Computed values

1. LuMnC₂ in Pnma: GGA-PBE ΔE_f -0.08 eV atom⁻¹
2. Ga₂B₃N₃P₂ in Cm: GGA-PBE ΔE_f -0.30 eV atom⁻¹
3. CsKFCl in P4/mmm: PET-MAD-S 1.6 (machine-learned potential) ΔE_f -2.42 eV atom⁻¹
4. Sn₂MgO₃ in P4/nmm: rev-vdW-DF2 ΔE_f -1.79 eV atom⁻¹
5. AlSbO₄ (aluminum antimonate) in P3₁21: GGA-PBE ΔE_f -1.84 eV atom⁻¹
6. MnCo₂Ni in Pmm2: RPBE (remark: doubtful: it includes the strain energy of another functional's geometry) ΔE_f 0.05 eV atom⁻¹
7. AlBiSc₂O₆ in R32: AM05 (remark: doubtful: it includes the strain energy of another functional's geometry) ΔE_f -2.55 eV atom⁻¹
8. ErNi₄Ag in F4̄3m: GGA-PBEsol (remark: doubtful: the run may have ended in a false, metastable or unconverged electronic or spin state) ΔE_f -0.20 eV atom⁻¹